crystal, case, functional, result
gaseous Ge(OH)(OtBu)⁺, "doublet, cation of: (tert-butoxo)(hydroxo)germanium", ωB97X-D3(BJ), Hirshfeld atomic charge of Ge 0.79 e; Hirshfeld (stockholder) charge of coordinated OH 0.01 e; Hirshfeld charge of the tert-butoxy group 0.21 e; Hirshfeld atomic spin population of germanium 0.52; Hirshfeld spin population on the hydroxo ligand 0.18; Hirshfeld spin density on the OtBu ligand 0.31
gaseous GeHMe, name: hydrido(methyl)germanium, ωB97X-D3(BJ), Hirshfeld atomic charge of Ge 0.23 e; Hirshfeld charge q of the H atom bonded only to the central Ge -0.11 e; methyl ligand Hirshfeld charge q(Me) -0.12 e
gaseous GeCl2I, name: dichloroiodogermyl radical, ωB97X-D3(BJ), Hirshfeld atomic charge of Ge 0.32 e; Hirshfeld atomic charge of each Cl -0.14 e; Hirshfeld atomic charge of I -0.04 e; Hirshfeld atomic spin population of germanium 0.54; Hirshfeld spin density on each chlorine atom 0.12; Hirshfeld atomic spin population of iodine 0.22
gaseous GeH3(OSiMe3), name: (trimethylsiloxy)germane, ωB97X-D3(BJ), Hirshfeld atomic charge of Ge 0.39 e; Hirshfeld partial charge of each terminal H ligand at the Ge center -0.06 e; Hirshfeld charge on the trimethylsiloxo ligand -0.21 e
gaseous GeCl3(O2CH), name: trichloro(formato)germane, ωB97X-D3(BJ), Hirshfeld atomic charge of Ge 0.50 e; Hirshfeld atomic charge of each Cl -0.11 e; Hirshfeld charge on the formato ligand -0.21 e
gaseous GeH3(SiMe3), name: (trimethylsilyl)germane, ωB97X-D3(BJ), Hirshfeld atomic charge of Ge 0.14 e; Hirshfeld partial charge of each terminal H ligand at the Ge center -0.07 e; Hirshfeld charge on the trimethylsilyl ligand 0.07 e
gaseous GeMeF2⁻, "singlet, anion of: difluoro(methyl)germanium", ωB97X-D3(BJ), Hirshfeld atomic charge of Ge 0.00 e; methyl ligand Hirshfeld charge q(Me) -0.28 e; Hirshfeld atomic charge of each F -0.36 e
gaseous GeMe3(NEtMe), name: (ethylmethylamino)trimethylgermane, ωB97X-D3(BJ), Hirshfeld atomic charge of Ge 0.43 e; least positive Hirshfeld group charge among the methyl ligands -0.10 e; Hirshfeld charge per methyl ligand (most positive value) -0.09 e; Hirshfeld charge on the NEtMe ligand -0.15 e